DFT results

r2SCAN+rVV10 run on HfOCl2 in P21/m finished: net spin moment = 0.0 μB/atom
r2SCAN+rVV10 run on Pd5Tl2Se2 in P4/mmm finished: net spin moment = 0.0 μB/atom
r2SCAN run on HoCuSnCl6 in P3 (remark: 4f moments left out) finished: net spin moment = 0.0 μB/atom
r2SCAN run on CsHgScTe3 in Cmcm finished: net spin moment = 0.0 μB/atom
r2SCAN run on CuIn in P213 finished: net spin moment = 0.0 μB/atom
r2SCAN run on NaBaOsH7 in C2221 finished: net spin moment = 0.0 μB/atom
r2SCAN+rVV10 run on MnSe2 in Pnnm finished: net spin moment = 0.0 μB/atom [measured: MnSe2 (P-3m1): saturation moment per atom 1.3 μB (monolayer, film, approximate, MBE-grown on GaSe-seeded GaAs)]
r2SCAN run on LiSr2CuP2 in Pmmn finished: net spin moment = 0.0 μB/atom
r2SCAN+rVV10 run on InSeCl in Pmmn finished: net spin moment = 0.0 μB/atom
r2SCAN+rVV10 run on ArHfCl3 in P63/mmc finished: net spin moment = 0.0 μB/atom
r2SCAN+rVV10 run on Tl2MnVI6 in Fm-3m finished: net spin moment = 0.8 μB/atom
r2SCAN+rVV10 run on ScSn3SbTe3 in Pm-3m finished: net spin moment = 0.1 μB/atom
r2SCAN+rVV10 run on Ac2GeCl2 in P-3m1 finished: net spin moment = 0.0 μB/atom
r2SCAN run on KCu6Se6 in Fmmm finished: net spin moment = 0.0 μB/atom
r2SCAN+rVV10 run on Lu4PbC2Sb in Pmma finished: net spin moment = 0.0 μB/atom
r2SCAN run on SrCu2Ga2 in I4/mmm finished: net spin moment = 0.0 μB/atom
r2SCAN run on SrRe2P2 in I4/mmm finished: net spin moment = 0.0 μB/atom
r2SCAN+rVV10 run on Rb2NaAlBi2 in Ibam finished: net spin moment = 0.0 μB/atom
r2SCAN run on Cu2P2SeS in Cc finished: net spin moment = 0.0 μB/atom
HSE06 run on CdSiAs2 in P-42c finished: net spin moment = 0.0 μB/atom
r2SCAN run on LiMn2CuAs2 in P42/nmc finished: net spin moment = 0.0 μB/atom
r2SCAN run on HgSb2O6 in P-31m finished: net spin moment = 0.0 μB/atom
r2SCAN+rVV10 run on Ti2GaH in I4/mcm finished: net spin moment = 0.0 μB/atom
r2SCAN+rVV10 run on KTlTe3 in Imm2 finished: net spin moment = 0.0 μB/atom